DFT results

Hg2GeTe4 [I-42m] by rev-vdW-DF2 → volume per atom 35.6 Å³/atom
Ba2SeS2 [#36] by r²SCAN (remark: doubtful) → hole conductivity effective mass (directional harmonic mean) 0.710 mₑ
BaMg3La2 [#123] by HSE06 → calculated energy gap 0.00 eV
Ti3Zn2Si [#123] by PBEsol+SOC → density of states within about 0.2 eV of the Fermi energy 0.929 states/eV per atom
YAgGe2S4 [#10] by TM → heat of formation -0.76 eV per atom
In4SnO8 [C2/m], -0.8% uniaxial strain along [001] by PBEsol (remark: doubtful: the cell may not be fully relaxed) → calculated lowest direct bandgap 1.115 eV
ScInN2 [#156], pressure: 12 GPa by PBEsol → volume per atom 13.1 Å³/atom
CaAg2Te2 [#164] by PBEsol → bulk modulus 50 GPa
Ni3C [R-3c] by r2SCAN+rVV10 → volume per atom 9.5 Å³/atom
Mg3Cd3Se2Te4 [#156] by LMBJ → effective mass of electrons 0.21 mₑ
In2Al2PAs3 [#160] by HSE06 → calculated energy gap 1.51 eV
CdHgZn4Se6 [P3m1] by Stillinger-Weber (force field) → softest optical mode frequency at q = 0 (negative if unstable) 29.86 cm^-1
BaPtGa [#129] by HISS → calculated energy gap 0.00 eV
Nb5Cr [#65] by HSE12s → calculated energy gap 0.00 eV
ScInAlN3 [#164] by DD-r2SCANH → calculated energy gap 2.30 eV
SrPtZn [#194], in the BaPtZn lattice by HSE06 → softest optical mode frequency at q = 0 (negative if unstable) 42.49 cm^-1
Mo4S7Te [#160] by LDA (remark: without LO-TO splitting) → maximum zone-center phonon frequency (no LO-TO splitting) 449 cm^-1
Cu2NiSiO4 [#10], -1.6% uniaxial strain parallel to [001] by HSE06 → length of lattice vector a 5.111 Å, b-axis lattice constant 2.821 Å, c 5.813 Å, calculated density 5.756 g/cm³, mean nearest-neighbour (NN) spacing 1.827 Å, shortest Cu nearest-neighbour distance 1.841 Å
Cs2HgSnS4 [#5] by PBEsol (remark: without LO-TO splitting) → maximum zone-center phonon frequency (no LO-TO splitting) 348 cm^-1
ZnSiN2 [R-3m] by PBEsol+D3(BJ) → effective mass of electrons 0.43 mₑ
LaGa6Si [#123] by HSE06 (remark: without LO-TO splitting) → maximum zone-center phonon frequency (no LO-TO splitting) 261 cm^-1
Ba2LaRuO6 [#148], -1% uniaxial strain parallel to [0001] by PBEsol (remark: not the ground state) → net magnetic moment μ 0.30 Bohr magnetons per atom
RhSi2 [#225] by vdW-DF2 → density of states within about 0.2 eV of the Fermi energy 0.375 states/eV per atom, Fermi velocity averaged over the Fermi surface 7.665 10⁵ m/s, Voigt–Reuss–Hill shear modulus 6.72 GPa, aggregate Young's modulus Y (VRH) 19.78 GPa, elastic tensor component C11 122.1 GPa, elastic tensor component C12 111.9 GPa
LiAlS2 [#156] by r2SCAN+D4 → hole conductivity effective mass (directional harmonic mean) 0.887 mₑ